1. AuAgO3 in Cc: DFT (LDA) (remark: doubtful: it includes the strain energy of another functional's geometry) energy relative to the composition-weighted average of Ag2O3 and Au2O3 in their Fdd2 forms -14.85 meV atom⁻¹